According to HSE06, monoclinic LaPdAl in No. 12 has a formation enthalpy of -0.89 eV atom⁻¹.
At the r2SCAN level, Ge3Si in C2/m shows a volume per atom of 22.0 Å3/atom.
According to BEEF-vdW, orthorhombic BaCaIn₂Bi₄ in No. 74 (remark: doubtful) has a density of states within about 0.4 eV of the Fermi energy of 0.411 states/eV per atom.
At the PBEsol level, tetragonal CsKH₂Cl₄ in No. 97 shows an elastic stiffness c11 of 17.10 GPa, an elastic stiffness c12 of 18.50 GPa, an elastic stiffness c13 of 8.76 GPa, an elastic stiffness c33 of 19.50 GPa and an elastic stiffness c44 of 4.54 GPa.
According to r2SCAN, triclinic BaSrH₂Br₄ in No. 1 (P1 order with 50% unlike pairs) has an energy difference ΔE with respect to the Pm ordered configuration of 5.450 meV atom⁻¹.
According to PET-OMat-S (machine-learned potential), trigonal Nb₄Mo₃Ni₂ in No. 164 has a formation enthalpy of 0.04 eV atom⁻¹.
According to HSE06, RuCoCu2Al6 in P3m1 has a bulk modulus K of 132 GPa.
At the HSE03+SOC level, monoclinic Nb₂TaSiGe₅ in No. 5 (-1.2% biaxial strain in the (001) plane) (remark: doubtful) shows a density of states within about 0.2 eV of the Fermi energy of 0.330 states/eV per atom.
According to r²SCAN+D4+SOC, orthorhombic LiSb₃O₄Br₂ in No. 38 (-1% biaxial strain in the (100) plane) has an electron effective mass m* of 0.54 m0.
At the HSE06 level, Ta3Nb2W3 in Immm shows a density of states within about 0.2 eV of the Fermi energy of 0.703 states/eV per atom.
According to optB88-vdW, CoGa2O6 in Pnnm (spins alternating (001) planes) (remark: doubtful: it includes the strain energy of another functional's geometry) has a relative energy (reference: run with ferromagnetic initial moments) of 84.98 meV per Co atom.
At the r2SCAN level, monoclinic Sr₂Au₂InGa₅ in No. 5 shows an average Au-site bond length (5 nearest neighbors) of 2.661 Å.
At the mBJ level, Zn3Se2S in Pm shows a calculated min. direct gap of 3.020 eV.
At the r²SCAN+rVV10 level, hexagonal NbIrCo in No. 194 shows a density of states within about 0.2 eV of the Fermi energy of 0.722 states/eV per atom.
According to QSGW, tetragonal Hf₂Pt₂GaBi in No. 115 has a calculated min. direct gap of 0.836 eV.
At the rVV10 level, monoclinic C₁₆H₂₄Cl₄CuN₂ in No. 5 shows a formation enthalpy of -0.28 eV atom⁻¹.
According to PBEsol, Ga5Al3As8 in R3m (+0.5% uniaxial strain along [11-20]) has a calculated band gap of 0.66 eV.
According to PBEsol, Cu2CoSnS4 in Fmm2 has an a of 7.528 Å, a cell length b of 7.561 Å, a lattice constant c of 10.47 Å, a density of 4.826 g/cm³, a ⟨d_NN⟩ of 2.252 Å and a d_min(S–first shell) of 2.205 Å. Measurements on Cu2CoSnS4 (tetragonal, I-42m) find a density of 4.577 g/cm³ (calculated from lattice parameters, X-ray).
According to r²SCAN+rVV10, hexagonal germanium carbide in No. 194 has an a of 3.215 Å, a density of 4.357 g/cm³, a ⟨d_NN⟩ of 1.856 Å, a d_min(C–first shell) of 1.856 Å and a maximum distance from C to its first-shell neighbors of 1.856 Å.
According to PBEsol, tetragonal V₅Pt₃ in No. 115 has a formation enthalpy of -0.45 eV atom⁻¹.
According to r²SCAN+rVV10, triclinic Pt₂NiPdSe₈ in No. 2 has a volume per atom of 19.9 Å3/atom.
At the PBEsol level, monoclinic HgInAs in No. 12 (on the lattice of HgInSb) shows a ⟨d_NN⟩ of 2.828 Å and an average As-site bond length (8 nearest neighbors) of 3.089 Å.
At the HSE12s level, cubic WMo₇ in No. 225 shows a calculated band gap of 0.00 eV.
At the BEEF-vdW level, cubic TiMnCoSn in No. 216 shows a lowest zone-center optical phonon frequency (negative if imaginary) of 219.8 1/cm.